optB88-vdW//r²SCAN+rVV10 run on a-HfO2 (6.7 OH/nm²), reaction Si2H6 → SiH3* + SiH3*, 1.19 nm² cell (remark: not checked against measurements; one patch of a glass that a learned potential made; other bonds change too) finished: energy of the adsorbed products relative to the separated reactants = -0.53 eV
rev-vdW-DF2//r²SCAN+rVV10 run on Cu (111), bare, reaction Ru(EtCp)2 → C14H17Ru* + H* (by C-H scission; Ru(EtCp)2 = bis(ethylcyclopentadienyl)ruthenium) at a full inhibitor layer of butanoic acid (bound by nPrCOOH → C4H7O2* + ½ H2; 6.1 per nm²), less one molecule per cell,, 1.48 nm² cell (remark: not checked against measurements; an unconfirmed saddle; the inhibitors move aside, over an unknown barrier) finished: transition-state energy referenced to the reactants at infinite separation = 2.02 eV, barrier height measured from the adsorbed state = 2.49 eV, ΔE‡ shift of the TS level by the inhibitor (inhibited − uninhibited, best site on each) = 1.68 eV
r²SCAN+rVV10 run on clean TiN(100), MoCl5 adsorbed on a full inhibitor layer of acetone (bound by acetone → C3H5O* + ½ H2; 3.4 per nm²), less one molecule per cell,, 1.78 nm² cell finished: d(Mo_mol···O_inh), shortest = 2.22 Å, minimum interatomic distance between Cl of the adsorbed molecule and Ti of the substrate surface = 2.45 Å, height of the precursor Mo atom above the topmost heavy atom of the undisturbed layer = 0.3 Å, Bader charge of the adsorbate = -1.25 e
transition-state theory on optB88-vdW//r²SCAN+rVV10 run on bare Co(0001), reaction C6H9* + H2O → hexyne + OH* at a full inhibitor layer of 3-hexyne (bound by hexyne → C6H9* + ½ H2; 3.4 per nm²), 1.47 nm² cell, gas at 10 Pa (remark: r2SCAN+rVV10 missed its lab check on layers' densities and losses; a higher saddle may lie on the way; the loss may only thin the layer) finished: log10 of the net rate per site in s⁻¹ at 150 °C, for this reaction in the absence of competing ones = -7.7, log10 of the net rate per site in s⁻¹ at 250 °C, for this reaction in the absence of competing ones = -6.0, log10 of the net rate per site in s⁻¹ at 350 °C, for this reaction in the absence of competing ones = -4.9, log10 of the net rate per site in s⁻¹ at 450 °C, for this reaction in the absence of competing ones = -4.0
transition-state theory on HSE06-D3(BJ)//r²SCAN+rVV10 run on a-Al2O3 (7.2 OH/nm²), MoCl5 adsorbed on a full inhibitor layer of phenylphosphonic acid (bound by PhPO3H2 + OH* → PC6H6O3* + H2O; 3.6 per nm²), 1.11 nm² cell (remark: not checked against measurements; one patch of a glass that a learned potential made; the slab has a lower form; with estimated vibrations) finished: E_a(molecular desorption, 400 °C) in the Arrhenius rate law = 0.96 eV, log10(k_des/s⁻¹) for molecular desorption at 250 °C = 7.3, log10(k_des/s⁻¹) for molecular desorption at 400 °C = 9.4, log10(k_des/s⁻¹) for molecular desorption at 550 °C = 10.7
transition-state theory on ωB97M-V//r²SCAN+rVV10 run on α-cristobalite SiO2(101) (Si-H coverage 4.9 nm⁻²), bis(ethylbenzene)molybdenum adsorbed, 1.63 nm² cell, gas at 10 Pa (remark: not checked against measurements) finished: common logarithm of the fraction of sites occupied by the intact molecule at equilibrium at 250 °C, disregarding reactions = -8.2
optB88-vdW//r²SCAN+rVV10 run on Ru (0001), bare, inhibitor layer of (tert-butyl)(dimethylamino)dimethylsilane (bound by SiMe2(tBu)(NMe2) → SiC8H20N* + ½ H2), 1.57 nm² cell (remark: r2SCAN+rVV10 missed its lab check on layers' densities and losses) finished: ΔE_rxn per added molecule, 0 → 0.6 nm⁻² = -1.25 eV
transition-state theory on r²SCAN+rVV10 run on W (110), bare, AlCl3 adsorbed on a full inhibitor layer of aniline (bound by aniline → C6H6N* + ½ H2; 2.7 per nm²), 1.48 nm² cell (remark: not checked against measurements; with estimated vibrations) finished: E_a(molecular desorption, 250 °C) in the Arrhenius rate law = 1.77 eV, log10 of the pre-exponential for desorption of the adsorbed molecule without reaction, in s⁻¹, at 250 °C = 16.7, log10(k_des/s⁻¹) for molecular desorption at 150 °C = -4.5, log10(k_des/s⁻¹) for molecular desorption at 250 °C = -0.4, log10(k_des/s⁻¹) for molecular desorption at 350 °C = 2.3